Computed values

compound, system, functional, remark, "log10 of the reactive sticking probability at 300 °C, assuming no blocking by the layer"
the reaction CH3CH2OH* → CH2CH2OH* + H* on Mo(110) precovered with 5.3 Br per nm², 1.12 nm² cell, harmonic transition-state theory on optB88-vdW//rev-vdW-DF2, the same calculation in rev-vdW-DF2 missed its lab check on clean surfaces' barriers; any barrier to entering the layer is left out, -6.3
reaction Ru(C6H6)(chd)* → Ru(cyclo[CH2CHCHCHCHCH])(C6H6)* + H* on Ru(0001) precovered with 3.8 NH per nm², "1.59 nm² cell, chd: 1,3-cyclohexadiene", harmonic transition-state theory on rev-vdW-DF2, "this method missed its lab check on clean surfaces' barriers; any barrier to entering the layer is left out; may be too fast, as any rise to the separated fragments isn't counted", -4.4